Calculated properties

PET-OMAD, Reuss's bound at 300 K (on a structure that the potential relaxed and DFT didn't) predicts that rhombohedral ZrCaN₂ in R-3m, No. 166 has a MLIP-predicted bulk modulus (Reuss average) at 300 K of 160 GPa.
PET-MAD, Reuss's bound at 300 K, on a structure that the potential relaxed and DFT didn't gives cubic Ni₂Pa in Fd-3m, No. 227 a MLIP-predicted bulk modulus (Reuss average) at 300 K of 163.9 GPa.
PET-OMAD, Reuss's bound at 300 K (on a structure that the potential relaxed and DFT didn't) predicts that hexagonal InTlSr in P6₃mc, No. 186 has a MLIP-predicted bulk modulus (Reuss average) at 300 K of 28 GPa.
PET-OMat, Reuss's bound at 300 K, on a structure that the potential relaxed and DFT didn't gives Tb2W2C3 in C2/m a MLIP-predicted bulk modulus (Reuss average) at 300 K of 161.6 GPa.
a learned potential, Reuss's bound at 300 K, on a structure that the potential relaxed and DFT didn't predicts that BaCu2S2 in P-3m1 has a MLIP-predicted bulk modulus (Reuss average) at 300 K of 61.1 GPa.
PET-MAD, Reuss's bound at 300 K (on a structure that the potential relaxed and DFT didn't) predicts that tetragonal ZnNa₂GeSe₄ in I-42m, No. 121 has a MLIP-predicted bulk modulus (Reuss average) at 300 K of 25 GPa.
a learned potential, Reuss's bound at 300 K, on a structure that the potential relaxed and DFT didn't gives rhombohedral Zn₁₄Ni₃Lu₂ in R-3m, No. 166 a MLIP-predicted bulk modulus (Reuss average) at 300 K of 95.9 GPa.
a learned potential, Reuss's bound at 300 K, on a structure that the potential relaxed and DFT didn't gives rhombohedral CdAgBr₃ in R3c, No. 161 a MLIP-predicted bulk modulus (Reuss average) at 300 K of 43.2 GPa.
a learned potential, Reuss's bound at 300 K, on a structure that the potential relaxed and DFT didn't gives rhombohedral Zn₃Cd₁₂Hg₂La₂ in R-3m, No. 166 a MLIP-predicted bulk modulus (Reuss average) at 300 K of 65.8 GPa.
a learned potential, Reuss's bound at 300 K, on a structure that the potential relaxed and DFT didn't gives cubic Nd₄N₃S in Pm-3m, No. 221 a MLIP-predicted bulk modulus (Reuss average) at 300 K of 122.1 GPa.
PET-MAD, Reuss's bound at 300 K, on a structure that the potential relaxed and DFT didn't predicts that orthorhombic CoThB₄ in Cmmm, No. 65 has a MLIP-predicted bulk modulus (Reuss average) at 300 K of 181.3 GPa.
a learned potential, Reuss's bound at 300 K, on a structure that the potential relaxed and DFT didn't gives orthorhombic CoTiB₃ in Cmcm, No. 63 a MLIP-predicted bulk modulus (Reuss average) at 300 K of 256.2 GPa.
PET-OMAD, Reuss's bound at 300 K, on a structure that the potential relaxed and DFT didn't predicts that YMg in Pm-3m has a MLIP-predicted bulk modulus (Reuss average) at 300 K of 39.1 GPa. In experiments on YMg (Pm-3m), the bulk modulus is 42 GPa (Voigt average from measured stiffnesses).
a learned potential, Reuss's bound at 300 K, on a structure that the potential relaxed and DFT didn't predicts that cubic La₄As₃ in I-43d, No. 220 has a MLIP-predicted bulk modulus (Reuss average) at 300 K of 67.9 GPa.
PET-OMAD, Reuss's bound at 300 K (on a structure that the potential relaxed and DFT didn't) predicts that cubic OsZrSb in F-43m, No. 216 has a MLIP-predicted bulk modulus (Reuss average) at 300 K of 138 GPa.
a learned potential, Reuss's bound at 300 K, on a structure that the potential relaxed and DFT didn't gives tetragonal In₆HoNa in P4/mmm, No. 123 a MLIP-predicted bulk modulus (Reuss average) at 300 K of 42.8 GPa.
a learned potential, Reuss's bound at 300 K, on a structure that the potential relaxed and DFT didn't predicts that tetragonal VLiPO₄ in P4₁22, No. 91 has a MLIP-predicted bulk modulus (Reuss average) at 300 K of 135.8 GPa.
a learned potential, Reuss's bound at 300 K, on a structure that the potential relaxed and DFT didn't predicts that LuNiAs in P-62m has a MLIP-predicted bulk modulus (Reuss average) at 300 K of 118.3 GPa.
PET-OMAD, Reuss's bound at 300 K (on a structure that the potential relaxed and DFT didn't) gives cubic W₂TaTi in Fm-3m, No. 225 a MLIP-predicted bulk modulus (Reuss average) at 300 K of 202 GPa.
a learned potential, Reuss's bound at 300 K, on a structure that the potential relaxed and DFT didn't gives monticellite (calcium magnesium orthosilicate) a MLIP-predicted bulk modulus (Reuss average) at 300 K of 106.1 GPa. Experimentally, it has a bulk modulus of 113 GPa (monticellite, single crystal, pressure derivative assumed 4, static compression XRD).
a learned potential, Reuss's bound at 300 K, on a structure that the potential relaxed and DFT didn't predicts that cubic PbPd₆MgB in F-43m, No. 216 has a MLIP-predicted bulk modulus (Reuss average) at 300 K of 151.6 GPa.
PET-OMAD, Reuss's bound at 300 K (on a structure that the potential relaxed and DFT didn't) gives half-Heusler ScPtSb in F-43m a MLIP-predicted bulk modulus (Reuss average) at 300 K of 114 GPa.
PET-OMAD, Reuss's bound at 300 K (on a structure that the potential relaxed and DFT didn't) gives tetragonal Ni₄ScH₄ in I4/m, No. 87 a MLIP-predicted bulk modulus (Reuss average) at 300 K of 116 GPa.
PET-OMat, Reuss's bound at 300 K (on a structure that the potential relaxed and DFT didn't) predicts that trigonal Bi₂NdLiNa₂ in P3m1, No. 156 has a MLIP-predicted bulk modulus (Reuss average) at 300 K of 22 GPa.